[LDA (VWN)] Ba2ZnBiSb (space group Ima2) (remark: doubtful: it includes the strain energy of another functional's geometry): ΔH_mix relative to Ba2ZnBi2 (Ibam) and Ba2ZnSb2 (Ibam) = 1.853 meV per atom